Calculated properties

Sn2Se3S in R-3m, no. 166
functional: GGA-PBE
incompressibility: 32 GPa

KNaBiNbO6 in F-43m
functional: MACE-MPA-0+D3(BJ) (machine-learned potential)
incompressibility: 138 GPa

BaSrCd2As4O14 in P1, no. 1
functional: MACE-MPA-0 (machine-learned potential)
incompressibility: 58 GPa

PtAgCu2 in Pmm2, no. 25
functional: PET-MAD-S 1.6 (machine-learned potential)
incompressibility: 141 GPa

YScIn2N4 in Cm, no. 8
functional: GGA-PBE
incompressibility: 164 GPa

Re3Te2Se2Br in P-1, no. 2
functional: PET-OMat-S+D3(BJ) (machine-learned potential)
incompressibility: 33 GPa

LaThRu6B4 in P6/mmm, no. 191
functional: r²SCAN
incompressibility: 232 GPa

AuCuSb2 in P-3m1, no. 164
functional: PET-OMAD-S (machine-learned potential)
incompressibility: 91 GPa